Simulation summary

ωB97M-V with measured sublimation enthalpies run on reaction 3 WOF4(g) + 3/2 (CH3)2NNH2(g) → W(s) + 2 WF6(g) + 3 CO(g) + 6 H2(g) + 3/2 N2(g) (remark: this method missed its lab check) finished: heat of reaction at 298 K (ΔH) = 3.41 eV
ωB97M-V with measured sublimation enthalpies and rev-vdW-DF2's formation energy of the solid run on reaction ScCp3(g) + 5/2 SiH2Cl2(g) → ScSi(s) + 3 CpH(g) + 3/2 SiHCl3(g) + 1/2 HCl(g) (remark: this method missed its lab check) finished: heat of reaction at 298 K (ΔH) = 1.78 eV
ωB97M(2) with measured sublimation enthalpies and rev-vdW-DF2's formation energy of the solid run on reaction Ni(Me-amd)2(g) + 1/3 Si3H8(g) → NiSi(s) + 2 CH3NC(CH3)NCH2(g) + 7/3 H2(g), Me-amd: N,N'-dimethylacetamidinate (remark: the same calculation in ωB97M-V missed its lab check) finished: heat of reaction at 298 K (ΔH) = 0.98 eV
ωB97M-V with measured sublimation enthalpies run on reaction Ru(hfac)2(CO)2(g) + 6 N2O(g) → Ru(s) + 5 CF2O(g) + 7 CO(g) + 6 N2(g) + 2 HF(g), hfac: hexafluoroacetylacetonate (remark: this method missed its lab check) finished: heat of reaction at 298 K (ΔH) = -13.79 eV
CCSD(T) with measured sublimation enthalpies run on reaction Ni(dmap)2(g) + 2 BH3(g) → Ni(s) + 2 BH2OCH(CH2N(CH3)2)(CH3)(g) + H2(g), dmap: 1-dimethylamino-2-propoxide finished: heat of reaction at 298 K (ΔH) = -3.87 eV
ωB97M-V with measured sublimation enthalpies and rev-vdW-DF2's formation energy of the solid run on the reaction Ni(iPr-amd)2(g) + 3 Al(N(CH3)2)3(g) → NiAl3(s) + HiPr-amd(g) + CH3CHCH2(g) + 9 CH3NCH2(g) + CH3CCH(g) + CH3CN(g) + 9/2 H2(g) + NH3(g), HiPr-amd: N,N'-diisopropylacetamidine, iPr-amd: N,N'-diisopropylacetamidinate (remark: this method missed its lab check) finished: heat of reaction at 298 K (ΔH) = 13.29 eV
ωB97M-V with measured sublimation enthalpies and rev-vdW-DF2's formation energy of the solid run on reaction 2 NiCp2(g) + 3 Al(C2H5)3(g) → Ni2Al3(s) + 4 CpH(g) + 9 C2H4(g) + 5/2 H2(g) (remark: this method missed its lab check) finished: heat of reaction at 298 K (ΔH) = 2.97 eV
ωB97M(2) with measured sublimation enthalpies and rev-vdW-DF2's formation energy of the solid run on the reaction Ti(CH3CH(CH3)O)4(g) + 2 SiHCl3(g) → TiSi2(s) + 4 CH3C(CH3)O(g) + 6 HCl(g) (remark: the same calculation in ωB97M-V missed its lab check) finished: heat of reaction at 298 K (ΔH) = 9.15 eV
ωB97M-V with measured sublimation enthalpies run on reaction of Co(CH₂CHCH₂)(CO)₃(g) with 9/2 O₂(g) to give Co(s), 6 CO₂(g) and 5/2 H₂(g) (remark: this method missed its lab check) finished: heat of reaction at 298 K (ΔH) = -21.15 eV
ωB97M-V with measured sublimation enthalpies run on reaction MoCp2Cl2(g) + 5 O2(g) → Mo(s) + Cl2(g) + 10 CO(g) + 5 H2(g) (remark: this method missed its lab check) finished: heat of reaction at 298 K (ΔH) = -11.16 eV
ωB97M(2) with measured sublimation enthalpies and rev-vdW-DF2's formation energy of the solid run on reaction 5 Mo((CH3)3CN)2(N(CH3)2)2(g) + 3/2 Si2H6(g) → Mo5Si3(s) + 10 CH3C(CH2)CH3(g) + 20 HCN(g) + 59/2 H2(g) (remark: the same calculation in ωB97M-V missed its lab check) finished: heat of reaction at 298 K (ΔH) = 28.58 eV
ωB97M(2) with measured sublimation enthalpies and rev-vdW-DF2's formation energy of the solid run on reaction 3 Al(CH3CH(CH2)CH3)3(g) + 1/2 [Cu(Me-amd)]2(g) → CuAl2(s) + Al(CH3CH(CH2)CH3)2(Me-amd)(g) + 7 CH3C(CH2)CH3(g) + 7/2 H2(g), Me-amd: N,N'-dimethylacetamidinate (remark: the same calculation in ωB97M-V missed its lab check) finished: heat of reaction at 298 K (ΔH) = 2.59 eV